Calculated properties

Calculations on cesium zinc rhodium fluoride (Cs2Zn3RhF12) (R-3m) with DFT-r2SCAN yield a Rh atomic magnetic moment μ(Rh) of 0.51 Bohr magnetons.

With r2SCAN+rVV10, we obtain for Bi2 Cu2 In1 O4 Te2 (I4/mmm) an Im ε_inter at ħω = 0.5 eV of 3.4, an Im ε_inter at ħω = 0.75 eV of 3.2, an Im ε_inter at ħω = 1 eV of 4.2, an Im ε_inter at ħω = 1.25 eV of 4.9, an Im ε_inter at ħω = 1.5 eV of 2.6 and an Im ε_inter at ħω = 2 eV of 2.2.